Computed values

[HSE06] Li₅Ni₇O₁₂ [C2]: maximum absolute site-projected moment within Ni spheres = 1.68 μ_B, maximum absolute site-projected moment within O spheres = 0.11 μ_B
[HSE06] InCrBr4 [Cccm]: maximum absolute site-projected moment within Cr spheres = 3.58 μ_B
[HSE06] LiNiPt₂O₆ [C2/m]: maximum absolute site-projected moment within Ni spheres = 0.98 μ_B
[HSE06] CsCd2VCl8 [P-1]: maximum absolute site-projected moment within V spheres = 1.74 μ_B
[HSE06] BaIrO₃ [C2/c]: maximum absolute site-projected moment within Ir spheres = 0.73 μ_B, maximum absolute site-projected moment within O spheres = 0.17 μ_B
[HSE06] CsAgInF₆ [Imma]: maximum absolute site-projected moment within Ag spheres = 0.61 μ_B
[HSE06] Li3CuFe2O6 [C2/m]: maximum absolute site-projected moment within Fe spheres = 4.03 μ_B, maximum absolute site-projected moment within Cu spheres = 1.06 μ_B, maximum absolute site-projected moment within O spheres = 0.41 μ_B
[HSE06] Cu₃TiF₈ [C222]: maximum absolute site-projected moment within Cu spheres = 0.49 μ_B